Computed values

[hybrid DFT (HSE06)] silver dicyanamide (AgC2N3) (Pnma), -1% uniaxial deformation along [001]: calculated band gap = 4.92 eV